AlNTi₂ in P6₃/mmc, #194, Co diffusion via vacancies, on Al's site, paired with a vacancy of Al by r²SCAN (remark: not checked against measurements; activation energies built on it missed their lab check) -> activation energy for migration within the (001) plane 0.86 eV, highest saddle-point energy for solute jumps, relative to the most stable solute–vacancy pair 0.86 eV